## orthorhombic In₃Fe₂Sr (No. 63), Ru_{Fe} center, 1 in 8
PBEsol+DMFT results
remark: not the ground state
largest lasting moment of a d shell in the paramagnet: 2.414 μB
largest instantaneous moment of a d shell: 2.643 μB